Simulation summary

[r2SCAN+rVV10] C₉H₁₀N₃O₉Sm (space group P1̄, triclinic): elastic stiffness C44 = 12.1 GPa, elastic stiffness C55 = 13.3 GPa, elastic stiffness C66 = 16.7 GPa, elastic stiffness C14 = 4.5 GPa, elastic stiffness C15 = -5.6 GPa, elastic stiffness C16 = 12.6 GPa
[DFT (r2SCAN)] Cu₆ScY₂ (space group P6/mmm, hexagonal): interband part of Im ε(ω) at a photon energy of 0.5 eV = 75, interband part of Im ε(ω) at a photon energy of 0.75 eV = 61, interband part of Im ε(ω) at a photon energy of 1 eV = 39, interband part of Im ε(ω) at a photon energy of 1.25 eV = 26, interband part of Im ε(ω) at a photon energy of 1.5 eV = 18, interband part of Im ε(ω) at a photon energy of 2 eV = 7.3